At the rev-vdW-DF2//r²SCAN+rVV10 level, the reaction N-H* + MoO2(acac)2 → N-MoO2(acac)* + Hacac (MoO2(acac)2 = bis(acetylacetonato)dioxomolybdenum) on (3 NH2 + 1 NH3) per 4 top Al atoms on AlN(0001) (1.00 nm² cell) (remark: r2SCAN+rVV10 missed its lab check on barriers; a higher saddle may lie on the way; an unconfirmed saddle; crowded by its periodic images; the polar slab has an unscreened field) shows an activation energy from the adsorbed state of 1.94 eV.
According to HSE06-D3(BJ)//r²SCAN+rVV10, the etch step (*Si)3CH + H2O(g) → (*Si)3C(OH) + H2(g) (H2O replacing H) on 4H-SiC(000-1), with one H on each top C atom (0.98 nm² cell) (remark: r2SCAN+rVV10 missed its lab check on barriers; a lower path may exist; on the hexagonally stacked one of this polytype's two terraces) has an activation barrier relative to the adsorbed reactants of 4.67 eV, an E_TS (relative to separated reactants) of 4.51 eV, a backward activation energy E_a,b (adsorbed products as reference) of 3.03 eV and an overall reaction barrier, taken as the greatest climb from any state to a later one on the energy profile including desorption of 4.67 eV.
According to RPBE//r²SCAN+rVV10, the reaction O-H* + ZrCp(NMe2)3 → O-Zr(C5H5)(NMe2)2* + HNMe2 (first ligand exchange) on m-HfO2(001) surface hydroxylated with 7.6 bridge-bonded OH per nm² (1.06 nm² cell) (remark: r2SCAN+rVV10 missed its lab check on barriers; a lower path may exist; crowded by its periodic images) has an activation barrier relative to the adsorbed state of -0.47 eV, a TS energy vs. separated reactants of 1.67 eV and an energy barrier of the reverse surface reaction, from adsorbed products of 0.93 eV.
At the r²SCAN+rVV10 level, the reaction O-[C4H12NSi]* + MoOCl4 → O-MoCl4(O[C4H12NSi])* at a full inhibitor layer of bis(dimethylamino)dimethylsilane (bound by SiMe2(NMe2)2 + H* → SiC4H12N* + C2H7N; 2.1 per nm²), less one molecule per cell, on amorphous SiO2 film surface with an areal OH density of 4.1/nm² (1.45 nm² cell) (remark: not checked against measurements; one patch of a glass that a learned potential made; the adsorbed precursor is ionized, so this holds only at about one per cell; the reference layer relaxed to a lower form; the slab has a lower form) shows an activation energy from the adsorbed state of 2.30 eV.
At the rev-vdW-DF2//r²SCAN+rVV10 level, the reaction Si2H6(g) → SiH3* + SiH3* (dissociative adsorption; SiH3 goes to the Si atom and SiH3 to the Ge atom) at two neighbouring rebonded atoms at a step's foot (bare Si and bare Ge) on stepped silicon (001)-(2×1) surface, rebonded SB edge structure, all other surface sites capped by H (4.73 nm² cell) (remark: r2SCAN+rVV10 missed its lab check on barriers) shows an activation barrier relative to the adsorbed state of 0.37 eV, a TS energy vs. separated reactants of -0.35 eV and a barrier for the reverse reaction of 2.11 eV.
At the optB88-vdW//r²SCAN+rVV10 level, the reaction O-H* + WOCl4 → O-WOCl3* + HCl on amorphous Al2O3 film surface with an areal OH density of 7.2/nm² (1.11 nm² cell) (remark: r2SCAN+rVV10 missed its lab check on barriers; a higher saddle may lie on the way; includes a surface proton's move; one patch of a glass that a learned potential made; other bonds change too; the slab has a lower form) shows an activation energy from the adsorbed state of 0.39 eV.
At the ωB97M-V//r²SCAN+rVV10 level, the ligand transfer F* + HCl → Cl* + HF, which hands Cl to a top Mg atom (originally bonded to 5 F) on (110) MgF2 surface (1.58 nm² cell) (remark: r2SCAN+rVV10 missed its lab check on barriers; no saddle was found; the ligand ends on another atom) shows an activation barrier relative to the adsorbed state of 1.09 eV.
According to RPBE//r²SCAN+rVV10, the ligand transfer F* + SiHCl(CH3)2 → H* + SiFCl(CH3)2, which hands H to a top Zn atom (originally bonded to 4 F and 1 O) on fluorinated wurtzite ZnO(10-10) with 11.9 F/nm² (1.34 nm² cell) (remark: r2SCAN+rVV10 missed its lab check on barriers; other bonds change too; the surface is metastable, as it has a lower form) has an activation barrier relative to the adsorbed state of 0.75 eV, an E_TS relative to the separated reactants of 1.23 eV, a transition-state energy relative to the adsorbed products of 0.94 eV and an effective barrier including desorption, defined as the largest rise from any state to a later state of 1.23 eV.
According to optB88-vdW//r²SCAN+rVV10, the reaction Ge-H* + PCl3 → Ge-Cl* + PHCl2 on H-terminated Ge(100)-(2×1), one H per surface dimer atom (1.28 nm² cell) (remark: r2SCAN+rVV10 missed its lab check on barriers) has an activation energy from the adsorbed state of 0.97 eV and an apparent activation energy relative to the separated reactants of 0.56 eV.
At the RPBE//r²SCAN+rVV10 level, the reaction SiHCl3(g) → SiHCl2* + Cl* (dissociative adsorption) at the two atoms of one dimer (bare Si and bare Si) on H-terminated Si(001)-(2×1) apart from the reaction site, with one subsurface Ga atom directly below the reaction site (2.36 nm² cell) (remark: r2SCAN+rVV10 missed its lab check on barriers) shows an activation barrier relative to the adsorbed state of 0.46 eV, a TS energy vs. separated reactants of 0.73 eV, a barrier for the reverse reaction of 1.79 eV and an overall reaction barrier, maximum energy rise from any state to a subsequent state of 0.73 eV.
At the RPBE//r²SCAN+rVV10 level, the etch step H2O2(g) → H2O (near the surface, with no covalent bond to it) + O (on its neighbour Si and a further Si), with the surface's Si-Si parted (the first reaction of H2O2 near the Si-Si back bond of (*Ge)(*Si)(*SiH)SiH; Ge in place of one of the site's Si neighbours) on Si(100)-(2×1), with one H on each dimer atom (1.18 nm² cell) (remark: r2SCAN+rVV10 missed its lab check on barriers; another bond may react more easily) shows an activation barrier relative to the adsorbed state of 0.86 eV, an E_TS relative to the separated reactants of 1.00 eV, a reverse activation barrier, E_a,rev of 4.94 eV and an overall activation energy, taken as the largest climb from any state to a later one of 1.00 eV.
According to r²SCAN+rVV10, the reaction SiH3* + H* → SiH4(g) (recombinative desorption) at an adatom and the nearest rest atom (N-SiH3 and Ga-H) on otherwise H-terminated GaN(0001)-(2×2) with N adatoms (1.05 nm² cell) (remark: this method missed its lab check on barriers) has a forward activation energy of 3.04 eV, an energy barrier of the reverse surface reaction, from adsorbed products of 0.03 eV and an energetic span of the reaction path, desorption included (largest rise from any state to a later one) of 3.55 eV.